Calculated properties

Al(NMe2)3 adsorbed on hydroxylated monoclinic HfO2(-111), with 2.3 terminal OH and 2.3 bridging OH per nm², coverage 0.76 per nm², intact / r2SCAN+rVV10 (remark: not checked against measurements; counts from the monomer, though the vapour can be largely dimers) / adsorption energy (negative if bound) -3.57 eV
HCl adsorbed on bare Si(100), with buckled dimers (p(2×2)), coverage 0.85 per nm², intact / RPA@PBEsol//r2SCAN+rVV10 (remark: not checked against measurements; at best metastable, as a reacted form is lower in r2SCAN+rVV10) / adsorption energy (negative if bound) -0.21 eV
acetylacetone (enol) adsorbed on bare α-Al2O3(0001), coverage 0.73 per nm², intact / RPA+rSE@PBEsol//r2SCAN+rVV10 (remark: at best metastable, as a reacted form is lower in r2SCAN+rVV10) / adsorption energy (negative if bound) -2.04 eV
SiCl₄ adsorbed on amorphous SiO₂ with 2.1 OSiMe3 and 2.1 OH per nm², coverage 0.69 per nm², intact / RPBE-D3//r2SCAN+rVV10 (remark: not checked against measurements; one small patch, and a learned potential made the glass) / adsorption energy (negative if bound) -0.38 eV
AlEt3 adsorbed on 4H-SiC(0001), with one OH on each top Si atom, coverage 1.02 per nm², intact / HSE06-D3//r2SCAN+rVV10 (remark: not checked against measurements; an idealized termination; counts from the monomer, though the vapour can be largely dimers) / adsorption energy (negative if bound) -0.93 eV
2,2,6,6-tetramethyl-3,5-heptanedione (enol) adsorbed on amorphous Si3N4 with 4.3 NH2 and 4.3 NH per nm², coverage 0.43 per nm², intact / r2SCAN+rVV10 (remark: not checked against measurements; one small patch, and a learned potential made the glass; the surface is metastable, as it has a lower form; at best metastable, as a reacted form is lower in r2SCAN+rVV10) / adsorption energy (negative if bound) -0.86 eV
XeF₂ adsorbed on germanium (100)-(2×1) terminated with one Cl per dimer atom, coverage 0.78 per nm², intact / r2SCAN+rVV10 (remark: not checked against measurements; at best metastable, as a reacted form is lower in r2SCAN+rVV10) / adsorption energy (negative if bound) -0.49 eV
EtNH2 adsorbed on Ru(0001), with a quarter layer of O in hcp hollows (2×2), coverage 0.99 per nm², intact / r2SCAN+rVV10 (remark: not checked against measurements) / adsorption energy (negative if bound) -1.83 eV
Mo(N(CH3)2)4 adsorbed on Mo(321) / rev-vdW-DF2 (remark: this method missed its lab check; some starts fell apart, so it may be short-lived) / adsorption energy (negative if bound) -4.31 eV / formation energy (against Mo(s), CH4(g), NH3(g) and H2(g)) 4.89 eV